We ran PBEsol on HSE06 geometries on a complex of Sc at the Mg position and a missing O atom (Sc_Mg–v_O) in rock salt magnesium oxide (charge 0, spin 1/2, about C2v symmetry, nucleus: Sc with 5 O at 2.13 to 2.25 Å, part of the defect and with the most spin) (remark: transition-metal guests' couplings missed their lab check; the orbital term is left out, and may be large) and found that its ⁴⁵Sc isotropic hfc constant is -39.4 MHz and its b(⁴⁵Sc) (where A∥ = a + 2b) is -31.6 MHz.

We ran DD-PBE0 on HSE06 geometries on a complex of Cl at the C position and Sc at the Si position (Cl_C–Sc_Si) in 4H-silicon carbide (4H polytype, charge -1, spin 1/2, on the hexagonal site of C and the quasi-cubic site of Si, about C1 symmetry, nucleus: Sc with 3 C at 2.06 to 2.14 Å and 1 Cl at 2.33 Å, part of the defect, 3.7 Å from the atom with the most spin) (remark: transition-metal guests' couplings missed their lab check) and found that its ⁴⁵Sc isotropic hfc constant is -0.03 MHz and its b(⁴⁵Sc) (where A∥ = a + 2b) is 0.71 MHz.

When a complex of Sc at the Ga position and Zn at the Ga position (Sc_Ga–Zn_Ga) in wurtzite gallium nitride (charge 0, spin 1/2, about Cs symmetry, nucleus: Sc with 4 N at 2.06 Å, part of the defect, 5.05 Å from the atom with the most spin) is calculated with PBEsol on HSE06 geometries (remark: transition-metal guests' couplings missed their lab check), the ⁴⁵Sc isotropic hfc constant is 6.44 MHz and the b(⁴⁵Sc) (where A∥ = a + 2b) is 2.22 MHz.

We ran r²SCAN on HSE06 geometries on a complex of Sc at the Al position and a missing Al atom (Sc_Al–v_Al) in w-aluminum nitride (charge -1, spin 1, about Cs symmetry, nucleus: Sc with 5 N at 1.96 to 2.73 Å, part of the defect, 4.32 Å from the atom with the most spin) (remark: transition-metal guests' couplings missed their lab check) and found that its ⁴⁵Sc isotropic hfc constant is -1.92 MHz and its b(⁴⁵Sc) (where A∥ = a + 2b) is 0.99 MHz.

We ran DD-PBE0 on HSE06 geometries on Sc at the Ti position (Sc_Ti) in anatase titanium dioxide [I4₁/amd] (charge 0, spin 1/2, about C2v symmetry, nucleus: Sc with 6 O at 2.03 to 2.24 Å, part of the defect, 2.24 Å from the atom with the most spin) (remark: transition-metal guests' couplings missed their lab check; a lower, rearranged state exists) and found that its ⁴⁵Sc isotropic hfc constant is -9.00 MHz and its b(⁴⁵Sc) (where A∥ = a + 2b) is -0.26 MHz.